Computed values

With GFN1-xTB (tight binding), we obtain for monoclinic GaAl4P2As3 in #8 a mixing energy relative to Al5P2As3 and Ga5P2As3 in the Imm2 structure of -20.64 meV/atom.
Calculations on monoclinic Ga4AlP2As3 in #8 with r2SCAN+D3(BJ) (remark: doubtful: it includes the strain energy of another functional's geometry) yield a mixing energy relative to Al5P2As3 and Ga5P2As3 in the Imm2 structure of -3.397 meV/atom.
With r2SCAN+D3(BJ), we obtain for monoclinic Ga3Al2P2As3 in #8 (remark: doubtful: it includes the strain energy of another functional's geometry) a mixing energy relative to Al5P2As3 and Ga5P2As3 in the Imm2 structure of 0.109 meV/atom.